The band of the rock of CH3 bonded to C (mixed with the rock of CH3 bonded to N; the highest in wavenumber of 3 such; 5 modes per cell) at the reacting site after the step O-H* + Hf(NEtMe)4 → O-Hf(NEtMe)3* + HNEtMe on α-cristobalite SiO2(101) slab bearing 4.9 single silanols (≡Si-OH) per square nanometer of surface (cell covering 1.6 square nanometres) was studied in r²SCAN+rVV10 (remark: the product may have lower forms), where its relative contribution of the named vibration to the band equals 36 %. Within LAK on r²SCAN geometries, an O atom (bonded to 3 In and 1 Zn; 3.77 Å from the defect) at interstitial H (charge -1; as H on metal; nearest metals In at 1.9 Å, In at 2.1 Å, In at 2.8 Å, In at 2.8 Å and Zn at 2.9 Å) in InGaZnO4 in a low-density amorphous state at 4.75 g/cm³ (remark: such values missed their lab check; a learned potential made the glass; the structure isn't a minimum in HSE06; usually not the lowest form at this charge) is found to have a ¹⁷O C_Q of 1.43 MHz. Within RPBE//rev-vdW-DF2, BH3* → BH2* + H* on Ru(0001) already carrying 11.8 × 10¹⁴ F adatoms/cm² (1.02 nm² of surface per periodic cell) (remark: not checked against measurements) is found to have a reaction energy with each species adsorbed separately of 0.48 eV. The ligand transfer O* + Hhfac → O-H* + hfac*, which hands hfac to a top Hf atom (originally bonded to 6 O) on HfO2(-111) (monoclinic phase, bare surface) (simulation cell with a 1.31 nm² cross-section parallel to the surface) was studied in ωB97M-V//r²SCAN+rVV10 (remark: not checked against measurements), where its binding energy of the reactant on the surface before reaction (negative if bound) equals -1.42 eV, its reaction energy from the separated reactants to the product equals -2.61 eV and its reaction energy (from the separated reactants to the product, in the surface's lowest form found) equals -3.35 eV. The reaction MoCl5 → MoCl4* + Cl* at a full inhibitor layer of trimethylamine (bound by NMe3 → C3H8N* + ½ H2; 3.3 per nm²) on bare Mo(110) surface (cell footprint 1.54 nm²) was studied in r²SCAN+rVV10 (remark: the inhibitors move aside, over an unknown barrier), where its transition-state Mo-Cl distance of the reacting pairs, shorter of the two equals 2.57 Å and its longer reacting Mo-Cl distance at the transition state equals 2.75 Å.